DFT results

| Compound | Symmetry | Case | Method | Remark | Result | observed |
|---|---|---|---|---|---|---|
| zinc-blende CdSe | F-43m | -2.4% uniaxial strain along [111] | DFT (r2SCAN) | - | directionally averaged lattice thermal conductivity κ$_{L}$ at 300 K 8.191 W/m·K; 300 K lattice thermal conductivity (LTC) transverse to the c axis 8.284 W/m·K; lattice thermal conductivity κ$_{L}$ along c at 300 K 8.006 W/m·K; average κ$_{L}$ at 300 K (isotopically pure) 8.497 W/m·K | CdSe (hexagonal, P63mc): thermal conductivity = 6.9 W/(m K) (single crystal, along c, undoped); unstrained CdSe (hexagonal, point group 6mm, P63mc): thermal conductivity = 6.2 W/(m K) (single crystal, in the basal plane, 293 K); unstrained CdSe (wurtzite, P63mc): thermal conductivity = 0.09 W/(cm K), or 9 W/(m K) (300 K) |
| Sn$_{3}$OsFe$_{2}$Nb$_{3}$Li$_{3}$ | Imm2, No. 44 | - | DFT-LDA | doubtful: it includes the strain energy of another functional's geometry | formation energy per atom -0.32 eV per atom | - |